Calculated properties

crystal	space group	system	functional	remark	calculated band gap [eV]
Hf2Zn3Al3	Pmmm	-	hybrid DFT (HSE06)	-	0.00
tetragonal MnBeZn2S4	I-42m, No. 121	-	PBEsol+DMFT	-	3.19
tetragonal La2Ni4ZnGa3	P-4m2, No. 115	-	MVS	-	0.00
trigonal Zr5S2Se4Te4	P3m1, No. 156	lattice fixed to that of Pt5S2Se4Te4	HSE06+D3(BJ)	-	0.00
Ti6MoFe	I4/mmm	+2.25% uniaxial strain along [001], other dimensions held	rMS-RPBEl	-	0.00
trigonal Ga4AlBAs6	P3m1, No. 156	-	hybrid DFT (HSE06)	-	0.71
orthorhombic Nb2Si2CGe3	Cmm2, No. 35	lattice fixed to that of Pb2Si2CGe3	hybrid DFT (HSE06)	-	0.00
trigonal La2GeBr2	P-3m1, No. 164	-	PBEsol+D3(BJ)	doubtful: the gap is so narrow that the bands may be crossed or inverted	0.11
orthorhombic Bi3NbO7	C222_1, No. 20	biaxial ε∥ = +2.4%, (010) plane	evGW0@r²SCAN	-	2.96
rhombohedral TaNb2Mo4	R3m, No. 160	-	DFT (PBEsol)	-	0.00
triclinic Sn2S3Se	P-1, No. 2	(001) plane strained biaxially by -3.6%, remaining dimensions unchanged	PBEsol0	-	1.81
ReWS2Se2	Pm	-	DFT (r2SCAN)	-	0.00
BaSrTi2Sn4O12	I4mm	+2% biaxial strain in the (001) plane, other dimensions held	GW (G0W0@HSE06)	-	3.16
triclinic C20H16Br4InS8Se8	P-1, No. 2	under an applied pressure of 2 GPa	sX-LDA	-	0.00
DyCo3B2	P6/mmm	-	PBEsol+U	-	0.00
orthorhombic MoNb2C	Cmcm, No. 63	-	SG4	-	0.00